First-principles data

Formula, Symmetry, System, Functional, Remark, Lattice constant c [Å], expt.
gray arsenic, R-3m, uniaxial [1-100] strain of -1%, r2SCAN+D3(BJ), doubtful, 10.71, "unstrained As (α (A7), R-3m): a = 3.76, c = 10.55 Å (hexagonal axes)"